Computed values

HSE06 run on Sr0.375Ba0.625Gd2O4 (space group Pnma), random alloy finished: computed band gap = 4.83 eV
HSE06 run on YV₀.₅Co₀.₅O₃ (space group Pnma, No. 62), configurationally random alloy finished: computed band gap = 1.97 eV